{"compound": "the reaction N2H4* → 2 NH2* on Ru(0001)", "method": "r2SCAN+rVV10//rev-vdW-DF2", "remark": "not checked against measurements", "reaction energy with each species adsorbed separately [eV]": -1.76}
{"compound": "amorphous SiO₂ with 4.1 OH/nm²", "system": "reaction O-H* + MoO2Cl2 → O-MoO2Cl* + HCl at a full inhibitor layer of (3-aminopropyl)triethoxysilane (bound by APTES + H* → SiC7H18NO2* + C2H6O; 1.4 per nm²), A = 1.45 nm² per cell", "method": "r2SCAN+rVV10", "remark": "not checked against measurements; one patch of a glass that a learned potential made; the slab has a lower form", "reaction energy before product desorption, relative to the separated reactants [eV]": -0.04}
{"compound": "decomposition of surface-bound CH₂C(O)CHC(CH)O to surface-bound CH₂C(O)CHC(C)O and hydrogen adatom on Co(0001)", "method": "optB88-vdW//rev-vdW-DF2", "remark": "not checked against measurements", "reaction energy with each species adsorbed separately [eV]": 0.12}
{"compound": "the reaction CHNH* → CH* + NH* on Mo(110)", "method": "r2SCAN+rVV10//rev-vdW-DF2", "remark": "not checked against measurements", "reaction energy with each species adsorbed separately [eV]": -1.21}
{"compound": "Rh(PF₃)₂(ads) → Rh(PF₃)(ads) + PF₃(ads) on RhSi(011) with Si termination, MnP structure type, axes b < a < c", "method": "optB88-vdW//rev-vdW-DF2", "remark": "this method puts whole depositions too far uphill", "reaction energy with each species adsorbed separately [eV]": 0.56}
{"compound": "H atom transfer from adsorbed CH₃CCH to the Si-terminated TaSi₂(10-12) surface, leaving CH₂CCH*", "method": "rev-vdW-DF2", "remark": "not checked against measurements; the surface itself rearranges", "reaction energy with each species adsorbed separately [eV]": 0.14}
{"compound": "the reaction IrCl(CO)3* → IrCl(CO)2* + CO* on Ir(111)", "method": "optB88-vdW//rev-vdW-DF2", "remark": "this method puts whole depositions too far uphill", "reaction energy with each species adsorbed separately [eV]": -0.61}
{"compound": "SiClOH* → SiOH* + Cl* on the Si-terminated (10-11) surface of hexagonal MoSi₂", "method": "r2SCAN+rVV10//rev-vdW-DF2", "remark": "not checked against measurements", "reaction energy with each species adsorbed separately [eV]": -0.38}
{"compound": "amorphous Si₃N₄ with 4.3×10¹⁴ cm⁻² NH₂ and 4.3×10¹⁴ cm⁻² NH", "system": "reaction RuCpEt(CO)2 → Ru(C5H5)Et(CO)* + CO (RuCpEt(CO)2 = dicarbonyl(cyclopentadienyl)(ethyl)ruthenium) at a full inhibitor layer of acetic acid (bound by AcOH + NH2* → C2H3O2* + NH3; 4.3 per nm²), less one molecule per cell,, A = 1.16 nm² per cell", "method": "HSE06-D3(BJ)//r2SCAN+rVV10", "remark": "not checked against measurements; its edge-sharing tetrahedra may be unusually reactive; one patch of a glass that a learned potential made; the separated products may be too high; the slab has a lower form", "overall reaction energy, separated reactants to separated products [eV]": 1.14}
{"compound": "bare W(110)", "system": "reaction WCl4* → WCl3* + Cl* (further dissociation; following WCl5 → WCl4* + Cl*; the grafted W is bonded to four W of the surface), 1.13 nm² cell", "method": "rev-vdW-DF2//r2SCAN+rVV10", "remark": "not checked against measurements", "reaction energy for forming the product at the most favourable site found [eV]": 0.16}
{"compound": "Si(111) whose top-layer Si atoms each carry one H", "system": "etch step F2(g) → F (on a further H) + F (on a further Si), with the surface's Si-H parted, which frees HF (the first reaction of F2 near the Si-Si back bond of (*Si)3SiF), surface area of 1.15 nm² per cell", "method": "HSE06-D3(BJ)//r2SCAN+rVV10", "remark": "not checked against measurements", "ΔE_rxn (separated reactants → product) [eV]": -6.75}
{"compound": "RuCl₂(CO)₂* ⟶ RuCl(CO)₂* + Cl* dissociation on the mixed Ru/Si-terminated (110) facet of RuSi (CsCl type)", "method": "RPBE//rev-vdW-DF2", "remark": "this method puts whole depositions too far uphill", "reaction energy with each species adsorbed separately [eV]": -0.06}
{"compound": "bare amorphous HfO2", "system": "reaction [C2H6N]* + MoCl5 → Cl* + [C2H6N]MoCl4* at a full inhibitor layer of (dimethylamino)trimethylsilane (bound by SiMe3(NMe2) → SiC3H9* + C2H6N*; 0.8 per nm²), 1.19 nm² cell", "method": "optB88-vdW//r2SCAN+rVV10", "remark": "not checked against measurements; one patch of a glass that a learned potential made", "reaction energy before product desorption, relative to the separated reactants [eV]": -3.21, "overall reaction energy, separated reactants to separated products [eV]": -1.05}
{"compound": "cyclo[CCHCHCHCH](ads) → cyclo[CCCHCHCH](ads) + H(ads) on the Ni-terminated (100) surface of δ-Ni₂Si, indexed with b < a < c", "method": "RPBE//rev-vdW-DF2", "remark": "not checked against measurements", "reaction energy with each species adsorbed separately [eV]": 0.29}
{"compound": "CH₃CCHCCH₃(ads) → CH₃CCHCCH₂(ads) + H(ads) on Al₃Sc(111) with mixed Al/Sc termination", "method": "RPBE//rev-vdW-DF2", "remark": "not checked against measurements", "reaction energy with each species adsorbed separately [eV]": 0.52}
{"compound": "Ti(CH₃)F₃* + H* → TiF₃* + CH₄* on Al-terminated Al₃Ti(110)", "method": "optB88-vdW//rev-vdW-DF2", "remark": "this method puts whole depositions too far uphill", "reaction energy with each species adsorbed separately [eV]": 0.12}